Computed values

gas-phase DI channel e⁻ + HOI → 2e⁻ + IO⁺ + H by CCSD(T)//ωB97X-D3(BJ) (remark: not checked against measurements) → thermochemical threshold energy at 0 K 13.81 eV
gas-phase dissociative ionization e⁻ + Ga(allyl)Me → GaMe + allyl⁺ + 2 e⁻ by B2GP-PLYP-D3(BJ)//ωB97X-D3(BJ) (remark: not checked against measurements) → thermochemical threshold energy at 0 K 8.81 eV
amorphous InGaZnO4, H atom (of a hydroxyl; nearest O at 0.995 and 1.73 Å; its O has Ga at 1.87 Å (which has 5 O), In at 2.10 Å (6 O)) at interstitial H (charge +1; as a hydroxyl; nearest metals Ga at 2.3 Å, In at 2.6 Å, Ga at 2.6 Å, Zn at 2.7 Å and Ga at 2.9 Å) by LAK on r²SCAN geometries (remark: such values missed their lab check, which had only other elements; a learned potential made the glass) → quadrupole coupling C_Q of ²H 0.201 MHz, field-gradient asymmetry η 0.12
polar orthorhombic (Pca21) Hf0.5Zr0.5O2 with Al on 12.5% of the cation sites, Ce on 6.25% of the cation sites and compensating vacancies on 3.12% of the O sites, stress-free, one quasi-random Hf13Zr13Al4Ce2O62 cell by r²SCAN+rVV10 → mean static permittivity (at fixed strain) 26.7, static permittivity along the long axis a (at fixed strain) 21.7, static permittivity along b (at fixed strain) 25.2, static permittivity along the polar axis c (at fixed strain) 33.1
single Cl adatom on the Co(0001) surface by RPBE (remark: not checked against measurements) → adsorption energy from the free atom (negative if bound) -3.276 eV
cross-layer N_SV_S complex in suspended monolayer 2H-MoS2 by HSE06 (remark: such sites, shapes and spins missed their lab check) → net spin moment (charge -1) 2 μB, distance from the N atom to its nearest neighbour, Mo (charge -1) 1.93 Å, Bader charge of the N atom (charge -1) -1.32 e
the gas-phase dissociative ionization e⁻ + OsOCl → OsCl + O⁺ + 2 e⁻ by CCSD(T)//ωB97X-D3(BJ) (remark: not checked against measurements; some of this molecule's thresholds have a large triples correction) → thermochemical threshold energy at 0 K 19.63 eV
clean (110) facet of rutile-structured TiO2, reaction Ti(OCH3)4* + 4 H* (on O) → Ti vacancy holding 4 H + Ti(OCH3)4(g) at a top Ti atom (originally bonded to 5 O), 1.15 nm² surface cell by rev-vdW-DF2//r²SCAN+rVV10 (remark: not checked against measurements; a state may be metastable; sensitive to the slab's thickness) → desorption energy of the etch product 2.74 eV
beta-Ga2O3 (space group C2/m), interstitial O next to interstitial O, charge 0, on the O site with 3 Ga at 1.84 to 1.94 Å by r2SCAN → Bader charge of O (mean over 2 atoms 1.4 Å from the defect's centre) -0.66 e, Bader charge of Ga (one atom 2.0 Å from the defect's centre) 1.95 e, Bader charge of O (one atom 2.1 Å from the defect's centre, the lower in value of 2 sorts there) -1.27 e, Bader charge of O (mean over 2 atoms 2.1 Å from the defect's centre, the higher in value of 2 sorts there) -0.76 e, Bader charge of Ga (mean over 2 atoms 2.4 Å from the defect's centre) 1.94 e, Bader charge of O (mean over 2 atoms 3.1 Å from the defect's centre) -1.31 e
Sc,Ta co-doped antipolar orthorhombic Pbca Hf0.5Zr0.5O2 with 12.5% Sc and 12.5% Ta on the cation sites, 0 GPa, Hf12Zr12Sc4Ta4O64 quasirandom supercell, single configuration by r²SCAN+rVV10 → volume per cation site 32.75 Å³
ligand substitution in water (C2H2O2S²⁻ + [In(H2O)6]³⁺ ⇌ [In(C2H2O2S)(H2O)4]⁺ + 2 H2O), ligand, in any protonation state: thioglycolate by PBE0-D3(BJ)/SMD//B3LYP-D4 with no outer waters (remark: the same calculation in ωB97M-V/SMD missed its lab check; the method's mean absolute error on like measurements is 8.8 log units) → log10 of the binding constant at 25 °C 38.3
Ruddlesden-Popper Sr3Ti2O7 with Ti-site Zr substitution (x = 2/2 per formula unit), lowest arrangement found, stress-free, space group P21, the ideal Ruddlesden-Popper cell's axes a ≤ b by LDA (remark: the same calculation in PBEsol on the r2SCAN+rVV10 structure missed its lab check) → optical permittivity along a 4.89, optical permittivity along b 4.89, optical permittivity along c 4.77